r2SCAN gives an O atom (bonded to 1 In, 1 Ga and 1 Zn; 1.85 Å from the defect) at interstitial H (charge -1; as a hydroxyl; nearest metals Ga at 2.4 Å, Ga at 2.8 Å, Zn at 2.8 Å, In at 2.9 Å and In at 3.1 Å) in a-InGaZnO (In:Ga:Zn = 2:3:1) (remark: such values missed their lab check; a learned potential made the glass; it may ionize in a larger cell; metals trap two of the electrons, and in HSE06 such forms are almost never as stable as charge +1; includes a lasting rearrangement of the glass) a ¹⁷O NMR quadrupolar coupling parameter C_Q of 3.06 MHz and an EFG asymmetry parameter η of 0.55.

r2SCAN predicts that an O atom (bonded to 4 In; 3.04 Å from the defect) at an O vacancy with one H 2.5 Å away (charge -1; as H on metal; the missing O was bonded to 2 In and 1 Ga; the metals nearest to the vacant site are In at 1.4 Å, Ga at 1.6 Å, In at 2.2 Å, In at 3.2 Å and In at 3.5 Å) in amorphous In-Ga-Zn oxide (In:Ga:Zn = 10:1:1) (remark: such values missed their lab check; a learned potential made the glass; metals trap two of the electrons, and in HSE06 such forms are almost never as stable as charge +1) has a ¹⁷O NMR quadrupolar coupling parameter C_Q of -1.81 MHz and an EFG asymmetry parameter η of 0.35.

HSE06 on r2SCAN geometries gives an O atom (bonded to 4 Zn; 3.73 Å from the defect) at interstitial H (charge +1; as a hydroxyl; nearest metals Zn at 2.3 Å, Zn at 2.5 Å, In at 2.8 Å, In at 2.8 Å and In at 3.0 Å) in amorphous In-Zn oxide (In:Zn = 1:3) (remark: such values missed their lab check; a learned potential made the glass; includes a lasting rearrangement of the glass) a ¹⁷O NMR quadrupolar coupling parameter C_Q of 1.64 MHz.

HSE06 on r2SCAN geometries predicts that an O atom (bonded to 3 In and 1 Ga; 2.77 Å from the defect) at an O vacancy with one H 3.6 Å away (charge -1; as H on metal; the missing O was bonded to 2 In and 1 Zn; the metals nearest to the vacant site are In at 1.6 Å, In at 2.1 Å, In at 2.2 Å, Zn at 2.6 Å and Zn at 3.1 Å) in a-InGaZnO (In:Ga:Zn = 3:1:1) (remark: such values missed their lab check; a learned potential made the glass; it may ionize in a larger cell; metals trap two of the electrons, and in HSE06 such forms are almost never as stable as charge +1) has a ¹⁷O NMR quadrupolar coupling parameter C_Q of -2.11 MHz.

r2SCAN predicts that an O atom (bonded to 3 Ga; 3.62 Å from the defect) at an O vacancy (charge 0; the missing O was bonded to 1 Ga and 2 Zn; nearest metals Ga at 1.5 Å, Zn at 1.6 Å, Zn at 2.5 Å, Ga at 3.2 Å and Ga at 3.5 Å) in a-GaZnO (Ga:Zn = 5:1) (remark: such values missed their lab check; a learned potential made the glass) has a ¹⁷O NMR quadrupolar coupling parameter C_Q of 5.01 MHz and an EFG asymmetry parameter η of 0.46.

r2SCAN with semicore states predicts that an O atom (bonded to 1 In and 2 Ga at 1.82 to 2.23 Å) in amorphous In-Ga oxide (In:Ga = 1:5) (defect-free, quenched sample 3) (remark: such values missed their lab check; a learned potential made the glass) has a ¹⁷O NMR quadrupolar coupling parameter C_Q of -3.65 MHz.

r2SCAN with semicore states gives an O atom (bonded to 2 In, 1 Ga and 1 Zn at 1.93 to 2.20 Å) in amorphous In-Ga-Zn oxide (In:Ga:Zn = 1:3:2) (defect-free, quenched sample 8) (remark: such values missed their lab check; a learned potential made the glass) a ¹⁷O NMR quadrupolar coupling parameter C_Q of 2.62 MHz.

r2SCAN gives an O atom (bonded to 4 In; 4.00 Å from the defect) at interstitial H (charge +1; as a hydroxyl; nearest metals In at 2.4 Å, In at 2.4 Å, In at 3.0 Å, Ga at 3.1 Å and Ga at 3.1 Å) in a-InGaO (In:Ga = 2:1) (remark: such values missed their lab check; a learned potential made the glass) a ¹⁷O NMR quadrupolar coupling parameter C_Q of 3.41 MHz and an EFG asymmetry parameter η of 0.58.

r2SCAN with semicore states predicts that an O atom (bonded to 2 Ga and 1 Zn at 1.82 to 2.04 Å) in a-GaZnO (Ga:Zn = 2:1) (melt-quench model no. 7, without defects) (remark: such values missed their lab check; a learned potential made the glass) has a ¹⁷O NMR quadrupolar coupling parameter C_Q of 6.74 MHz.

LAK on r2SCAN geometries predicts that an O atom (bonded to 4 In; 2.63 Å from the defect) at an O vacancy holding one H (charge -1; as H on metal; the missing O was bonded to 4 In; nearest metals In at 1.9 Å, In at 2.2 Å, In at 2.4 Å, In at 2.4 Å and In at 3.4 Å) in In2O3 in the amorphous state (remark: such values missed their lab check; a learned potential made the glass; it may ionize in a larger cell; metals trap two of the electrons, and in HSE06 such forms are almost never as stable as charge +1; includes a lasting rearrangement of the glass) has a ¹⁷O NMR quadrupolar coupling parameter C_Q of -1.31 MHz.

r2SCAN with semicore states gives an O atom (bonded to 1 Ga and 2 Zn at 1.86 to 1.94 Å) in a-GaZnO (Ga:Zn = 1:1) (melt-quench model no. 8, without defects) (remark: such values missed their lab check; a learned potential made the glass) a ¹⁷O NMR quadrupolar coupling parameter C_Q of 3.44 MHz.

LAK on r2SCAN geometries predicts that an O atom (bonded to 1 In, 2 Ga and 1 Zn; 2.82 Å from the defect) at interstitial H (charge -1; as H on metal; nearest metals Zn at 1.6 Å, Zn at 1.8 Å, Zn at 2.9 Å, In at 3.3 Å and Ga at 3.5 Å) in a-InGaZnO (In:Ga:Zn = 1:2:1) (remark: such values missed their lab check; a learned potential made the glass; usually not the lowest form at this charge; includes a lasting rearrangement of the glass) has a ¹⁷O NMR quadrupolar coupling parameter C_Q of 2.85 MHz.